DFT results

compound, symmetry, case, theory, absorption edge at α = 10 μm⁻¹ [eV], reflectance R at λ = 589 nm [%], refractive index n (λ = 589 nm), k at 589 nm, refractive index n (λ = 193 nm), k at 193 nm
SrSbO3, C2/m, -, r²SCAN, 2.184, 27.81, 3.215, 0.221, 2.259, 0.742
dipotassium oxide (K2O), "Pnma, orthorhombic", -, LAK, 4.195, 8.721, 1.838, 0.000, 1.350, 0.858
Sc2MnTeO8, Cmmm, spins alternating (110) planes, HSE06, 3.570, 15.12, 2.273, 0.000, 2.055, 0.815
NaLi2AcP2, "P-3m1, trigonal", -0.8% uniaxial strain along [0001], HSE06, 2.215, 31.61, 3.536, 0.328, 2.099, 2.324
Al4Si3GeO14, R-3m, on the lattice of Sc4Si3GeO14, HSE06, 5.841, 8.617, 1.831, 0.000, 2.089, 0.216
AgSnTlS3, "Cmcm, orthorhombic", -, LDA, 1.508, 44.50, 4.522, 1.448, 1.367, 1.786
NaAgC2N2, "R-3m, rhombohedral", -, TASK, 3.797, 7.460, 1.752, 0.000, 1.952, 0.582
Y2SiCrO8, I-4, at 2 GPa, revPBE0, 2.931, 15.54, 2.301, 0.000, 1.762, 0.571